Computed values

compound & system & method & remark & position of the band's lowest-lying mode in the harmonic approximation [cm⁻¹] & highest harmonic frequency in the band [cm⁻¹] & harmonic infrared absorption frequency for surface-normal polarisation [cm⁻¹] & harmonic IR band position for light polarized parallel to the surface [cm⁻¹] \\
\hline
amorphous SiO$_2$ with a surface OH density of 4.1 nm⁻² & band of the O-H stretch of weakly hydrogen-bonded OH bonded to Si (2 modes per cell) at the reacting site before the step O-H* + O-HfBr3* → (O)2HfBr2* + HBr (earlier: HfBr4 binds at O-H and loses Br as HBr), cell area 1.5 nm² & r2SCAN+rVV10 & such values missed their lab check in r2SCAN+rVV10; one small patch, and a learned potential made the glass & 3699 & 3732 & 3713 & 3706 \\